Computed values

Mode I cleavage on (111) in Ga₂O₃ [C2/m] (beta gallium oxide type, a longest, b shortest, beta = 104 deg, two oxygen-terminated faces formed by separating atomic layers originally 1.16 Å apart) was studied in PBEsol on rescaled r2SCAN geometries (remark: not checked against measurements), where its unrelaxed work of separation (both surfaces combined) equals 3.78 J/m2 and its critical stress σc for rigid cleavage, estimated at the r²SCAN peak-stress opening equals 31.8 GPa.
Within r2SCAN, a Ga atom (bonded to 4 O; 2.98 Å from the defect) at interstitial H (charge -1; as H on metal; nearest metals Ga at 1.5 Å, Zn at 2.2 Å, Ga at 2.7 Å, Ga at 3.0 Å and Ga at 3.3 Å) in gallium zinc oxide (amorphous, 5 Ga per 1 Zn) (remark: not checked against measurements; a learned potential made the glass; usually not the lowest form at this charge; includes a lasting rearrangement of the glass; without the cell's charged background, about 0.2 eV higher per unit of positive charge; with the core hole its sign may differ) is found to have an initial-state Ga 1s core-level binding energy shift relative to the Ga average in the defect-free film of 0.06 eV and an initial-state ΔBE(Ga 1s) vs. the same atom without the defect of 0.11 eV.